DFT results

TiZrSrBaO6 (Pmmm) was studied in DFT-PBE, where its density equals 5.566 g/cm3, its average nearest-neighbor distance equals 2.183 Å, its lattice parameter a equals 4.116 Å, its unit-cell parameter b equals 5.771 Å, its length of lattice vector c equals 5.777 Å and its average distance from Ba to its 12 nearest neighbors equals 2.908 Å.
Hf4Zr2TiIrSi8 (Pm) was studied in DFT-r2SCAN, where its density equals 8.603 g/cm3, its average nearest-neighbor distance equals 2.546 Å, its lattice parameter a equals 6.707 Å, its unit-cell parameter b equals 3.792 Å, its length of lattice vector c equals 10.33 Å and its conventional-cell β equals 91.42 degrees.
the cesium potassium lead oxide CsKPbO3 (P21/m) was studied in DFT-PBEsol, where its density equals 5.827 g/cm3, its average nearest-neighbor distance equals 2.337 Å, its lattice parameter a equals 6.420 Å, its unit-cell parameter b equals 6.058 Å, its length of lattice vector c equals 6.818 Å and its conventional-cell β equals 113.3 degrees.
Within DFT-PBEsol, IrRu2Fe6Ni3 intermetallic (Cmmm) is found to have a density of 10.78 g/cm3, an average nearest-neighbor distance of 2.437 Å, a lattice parameter a of 4.223 Å, a unit-cell parameter b of 12.67 Å, a length of lattice vector c of 5.214 Å and an average distance from Ru to its 10 nearest neighbors of 2.550 Å.
Within DFT-PBE, HgMgZn2S2Se2 (P1) is found to have a density of 4.957 g/cm3, an average nearest-neighbor distance of 2.436 Å, a lattice parameter a of 7.079 Å, a unit-cell parameter b of 8.183 Å, a length of lattice vector c of 8.185 Å and an average distance from Zn to its 4 nearest neighbors of 2.439 Å.
Within DFT-PBEsol, C3Si5 (Amm2) is found to have a density of 2.950 g/cm3, an average nearest-neighbor distance of 1.955 Å, a lattice parameter a of 3.179 Å, a unit-cell parameter b of 6.638 Å, a length of lattice vector c of 9.417 Å and an average distance from C to its 4 nearest neighbors of 1.951 Å.
LiLa3Ag4 intermetallic (Im-3m) was studied in DFT-PBEsol, where its density equals 7.210 g/cm3, its average nearest-neighbor distance equals 3.174 Å, its lattice parameter a equals 7.330 Å, its average distance from Li to its 8 nearest neighbors equals 3.174 Å and its average distance from La to its 8 nearest neighbors equals 3.174 Å.
Within DFT-r2SCAN, Hg2Y2Cs2Se5S (Amm2) is found to have a density of 5.616 g/cm3, an average nearest-neighbor distance of 2.823 Å, a lattice parameter a of 11.01 Å, a unit-cell parameter b of 4.261 Å, a length of lattice vector c of 16.04 Å and an average distance from Se to its 3 nearest neighbors of 2.805 Å.